Calculations on C24H24MnN6O4 [P-1] with r2SCAN+rVV10 yield a number of electrons in occupied 2p states per C atom of 2.6, a VBM-referenced center of mass of the occupied C 2p partial DOS of -6.12 eV, a number of electrons in occupied 2p states per O atom of 4.7 and a VBM-referenced center of mass of the occupied O 2p partial DOS of -4.47 eV.
With r2SCAN, we obtain for TiCo4Zn3 [I4/mmm] an electronic DOS at the Fermi energy of 0.49 per eV per atom.
Calculations on NiAg<sub>3</sub>F<sub>6</sub> [P2<sub>1</sub>/c] with r2SCAN+U yield a bulk modulus K of 77 GPa.
Calculations on SnGa<sub>5</sub>Mg<sub>6</sub> [Immm] with r2SCAN yield a number of electrons in occupied 4s states per Ga atom of 1.5, a band center ε_4s − E<sub>F</sub> of occupied Ga states of -6.00 eV, a number of electrons in occupied 4p states per Ga atom of 2.8, a band center ε_4p − E<sub>F</sub> of occupied Ga states of -3.10 eV, a number of electrons in occupied 5s states per Sn atom of 1.6 and a band center ε_5s − E<sub>F</sub> of occupied Sn states of -7.39 eV.
Calculations on ZnMg<sub>30</sub>CuO<sub>32</sub> [P4/mmm] with HSE06 yield a computed VBM–CBM gap of 3.38 eV.
With r2SCAN, we obtain for Ti4PdIn [P4/mmm] an absorptive part of the interband relative permittivity at 0.5 eV of 36, an absorptive part of the interband relative permittivity at 0.75 eV of 31, an absorptive part of the interband relative permittivity at 1 eV of 36, an absorptive part of the interband relative permittivity at 1.25 eV of 32, an absorptive part of the interband relative permittivity at 1.5 eV of 31 and an absorptive part of the interband relative permittivity at 2 eV of 28.
With r2SCAN shifted to the HSE06 gap with spin–orbit coupling, we obtain for Na<sub>2</sub>RbCsI<sub>4</sub> [P2/m] an optical absorption edge at 1 μm⁻¹ (direct transitions only) of 4.39 eV, a computed E<sub>onset</sub> − E<sub>g</sub> of 0.04 eV, an optical absorption edge at 10 μm⁻¹ (direct transitions only) of 5.39 eV, a direct absorption coefficient at 589 nm of 0.00 per μm and a η<sub>max</sub> of an ideal 0.5 μm thick solar cell (direct transitions only) of 0.0 %.
With r2SCAN, we obtain for NiAg2Zn5 [I4/mmm] a Re(ε) at 633 nm of -5.9 and an ε″(633 nm) of 16.
Calculations on LaRhPdGe2 [P4/nmm] with r2SCAN yield a number of electrons in occupied 4d states per Pd atom of 9.2, a band center ε_4d − E<sub>F</sub> of occupied Pd states of -3.39 eV, a number of electrons in occupied 4s states per Ge atom of 1.4, a band center ε_4s − E<sub>F</sub> of occupied Ge states of -8.92 eV, a number of electrons in occupied 4p states per Ge atom of 2.7 and a band center ε_4p − E<sub>F</sub> of occupied Ge states of -3.14 eV.
Calculations on C<sub>8</sub>H<sub>15</sub>ClN<sub>2</sub>O [P-1] with r2SCAN+rVV10 yield an average volume of carbon atoms by Bader partitioning of 9.0 Å^3, an average volume of hydrogen atoms by Bader partitioning of 6.0 Å^3, an average volume of oxygen atoms by Bader partitioning of 13.2 Å^3, an average volume of nitrogen atoms by Bader partitioning of 11.0 Å^3 and an average volume of chlorine atoms by Bader partitioning of 34.1 Å^3.
Calculations on BiCmTe<sub>3</sub> [R3m] with r2SCAN+rVV10 shifted to the HSE06 gap yield a computed E<sub>onset</sub> − E<sub>g</sub> of 0.04 eV, an optical absorption edge at 10 μm⁻¹ (direct transitions only) of 1.65 eV, a direct absorption coefficient at 589 nm of 36 per μm and a η<sub>max</sub> of an ideal 0.5 μm thick solar cell (direct transitions only) of 32.4 %.
Calculations on EuNa<sub>3</sub>F<sub>6</sub> [R-3] with r2SCAN yield an electric field gradient V<sub>zz</sub> at F of 1.77 ×10²¹ V/m² and a η of the EFG at F of 0.34.